{"compound": "N vacancy near the interface of a Si3N4 layer on the polar faces of Al0.25Ga0.75N", "system": "a-Si3N4, 5.0 Å from interface 1 on metal-polar Al0.25Ga0.75N(0001), site with 3 Si neighbours", "method": "HISS", "remark": "one site in one model; a metastable level in HSE06; includes a wider rearrangement of the stack; the carrier is trapped on other atoms nearby; its rebonding leaves an atom further out short of a bond; the same calculation in HSE06 missed its lab check", "trap energy ET − EV for the +3/+2 transition, with respect to the Al0.25Ga0.75N valence band [eV]": 1.44}
{"compound": "Al vacancy near the interface of a SiO2 layer on the polar faces of Al0.25Ga0.75N", "system": "5.9 Å into the Al0.25Ga0.75N from interface 1, the metal face, (0001), of Al0.25Ga0.75N against SiO2, site bonded to 4 N", "method": "HISS", "remark": "one site in one model; a metastable level in HSE06; the defect moves or rebonds away from this site; not converged with the cell's size; an unsure charge correction; the same calculation in HSE06 missed its lab check", "trap energy ET − EV for the +3/+2 transition, with respect to the Al0.25Ga0.75N valence band [eV]": 1.43}